Calculated properties

Pb2Cu(AsO4)2 [C2/m] by r2SCAN shifted to the HSE06 gap → refractive index at 589 nm (along c) 1.87, refractive index at 589 nm (perpendicular to the bc plane) 1.91, refractive index at 589 nm (along b) 1.94
KNaY2Cl8 (potassium sodium yttrium chloride) [P2/m, no. 10] by r2SCAN+rVV10 shifted to the HSE06 gap → refractive index at 589 nm (at 34° from a) 1.66, refractive index at 589 nm (along b) 1.71, refractive index at 589 nm (at 37° from c) 1.73
Na5EuTaP4 (sodium europium tantalum phosphide) [Cc, no. 9] by r2SCAN shifted to the HSE06 gap → refractive index at 589 nm (at 31° from a) 2.40, refractive index at 589 nm (along b) 2.55, refractive index at 589 nm (at 30° from c) 2.80
ordered RuSb0.5As1.5 [Pm, no. 6] by r2SCAN shifted to the HSE06 gap → refractive index at 589 nm (nearly perpendicular to the ab plane) 4.56, refractive index at 589 nm (along b) 4.44, refractive index at 589 nm (at 7° from a) 5.18
K2Pb2TeS2 [C2/m] by r2SCAN shifted to the HSE06 gap+SOC → refractive index at 589 nm (at 49° from c) 3.54, refractive index at 589 nm (along b) 2.34, refractive index at 589 nm (at 26° from a) 2.53
Mg2Pt3O8 (magnesium platinum oxide) [R-3m, no. 166] by r2SCAN shifted to the HSE06 gap → refractive index at 589 nm (across c) 2.41, refractive index at 589 nm (along c) 2.28
YTaRh2Sb2 (yttrium tantalum rhodium antimonide) [Pmn21, no. 31] by r2SCAN shifted to the HSE06 gap → refractive index at 589 nm (along a) 5.07, refractive index at 589 nm (along b) 5.32, refractive index at 589 nm (along c) 5.15
Pu2SeS2 [Immm, no. 71] by r2SCAN+rVV10 shifted to the HSE06 gap → refractive index at 589 nm (along a) 3.05, refractive index at 589 nm (along b) 2.73, refractive index at 589 nm (along c) 3.04